1. Pd₉PtSb₂ (No. 123): r2SCAN D(E_F) 0.59 per eV per atom
2. CaPtSn (No. 62): r2SCAN second-order elastic constant C44 43.2 GPa, second-order elastic constant C55 21.7 GPa, second-order elastic constant C66 26.3 GPa
3. eta-AuSn₄ (No. 68): r2SCAN electric field gradient (EFG) V_zz at tin nuclei 4.40 ×10²¹ V/m², asymmetry parameter η of the Sn EFG tensor 0.78
4. CaBrCl (No. 11): r²SCAN+rVV10 hole effective mass at 6 degrees from the crystallographic a direction 0.64 m₀, hole effective mass along the b axis 2.1 m₀, m_h* (6° from c*) 6.7 m₀